{"formula": "fcc Rh Σ27 (1 4̄ 1)/(1̄1 4̄ 5) asymmetric grain boundary (θ = 35.4°) with interstitial O", "case": "ML-potential energy ranking 1 of 146 (1 = lowest energy), solute loading 1.09 atoms per nm²", "xc": "DFT (r2SCAN)", "shortest O-Rh distance [Å]": 1.98, "Bader charge of the O solute [e]": -0.88, "Voronoi volume of the O solute [Å³]": 12.3}